Simulation summary

| Crystal | Symmetry | Case | Functional | Remark | Ionisation energy [eV] |
|---|---|---|---|---|---|
| rhombohedral YBiI6 | R3, #146 | freestanding sheet, number of layers: 1 | DFT-LDA | - | 6.70 |
| IrSbS | Pmn21 | (100) surface, 3.8 Å film | revPBE | - | 4.67 |
| β-silver(I) selenide(1 0 0) | - | film thickness 9.0 Å | HSEsol | - | 5.85 |
| WSTe | P-3m1 | sheet, 1 layer | DFT (r2SCAN) | doubtful | 5.95 |